{"formula": "Nb5TiC6", "sg": "C2/m", "case": "(0 1 0) slab, 9.4 Å thick layer", "xc": "HSE06", "calculated band gap Eg [eV]": 0.00}
{"formula": "Mo3Ga2B2", "sg": "Immm", "xc": "HSE06", "calculated band gap Eg [eV]": 0.00}
{"formula": "CrCoP", "sg": "Pnma", "case": "(001) surface, 6.6 Å film", "xc": "PET-OMat-S (machine-learned potential)", "surface formation energy [J m-2]": 2.26}
{"formula": "ZrTiSiGe", "sg": "Pm", "case": "(0 1 0) slab, 5.5 Å thick layer", "xc": "HSE06", "workfunction [eV]": 3.93}
{"formula": "CrIr5", "sg": "P4/mmm", "case": "(1 1 0) slab, 5.7 Å thick layer", "xc": "PET-OMat-S (machine-learned potential)", "surface formation energy [J m-2]": 2.94}
{"formula": "Sc4SnC2Se", "sg": "P-6m2", "case": "(11-20) slab, 8.5 Å thick layer", "xc": "HSE06", "IP [eV]": 3.73}
{"formula": "IrB", "case": "(11-20)-cut slab, ca. 14 Å thick", "xc": "PBEsol", "a [angstrom]": 2.694, "b-axis lattice constant [angstrom]": 5.230, "mean distance to the closest neighbouring atom [angstrom]": 2.152, "thickness excluding van der Waals radii [angstrom]": 11.98}
{"formula": "Cs2NaMnH6", "sg": "P-3m1", "case": "(11-20) surface, 12.4 Å film", "xc": "PBEsol", "workfunction [eV]": 1.87}
{"formula": "ZnGaAsS", "sg": "R3m", "case": "Sn atom occupying a Ga lattice site, sublattice concentration 1/13", "xc": "LDA", "remark": "doubtful: it includes the strain energy of another functional's geometry", "ΔE_sub [eV]": 1.62}
{"formula": "CaMgNiGe2", "sg": "I-4m2", "xc": "HSE06", "density of states within about 0.4 eV of the Fermi energy [states/eV per atom]": 0.344}
{"formula": "Ba2IrPdIn4", "sg": "Amm2", "case": "(0 1 0) slab, 9.0 Å thick layer", "xc": "HSE06", "calculated band gap Eg [eV]": 0.00}
{"formula": "Nb6WZn", "sg": "I4/mmm", "xc": "r2SCAN+SOC", "density of states within about 0.4 eV of the Fermi energy [states/eV per atom]": 0.958}
{"formula": "CaSn2S5", "sg": "Pmmn", "xc": "LDA", "remark": "doubtful: it includes the strain energy of another functional's geometry", "formation enthalpy [eV per atom]": -0.83}
{"formula": "Ni2GaS3", "sg": "Cc", "case": "neutral S antisite on the Ni site (site 1 of 2), simulation box of 36 atoms", "xc": "HSE06", "density of states within about 0.4 eV of the Fermi energy [states/eV per atom]": 0.394}
{"formula": "Ba4Ti4P7N", "sg": "I-42m", "xc": "MACE-MPA-0 (machine-learned potential)", "formation enthalpy [eV per atom]": -1.01}
{"formula": "Sc3In2Te6", "sg": "C2/m", "case": "(1 1 0) slab, 17.8 Å thick layer", "xc": "HSE06", "remark": "doubtful: it includes the strain energy of another functional's geometry", "surface formation energy [J m-2]": 0.34}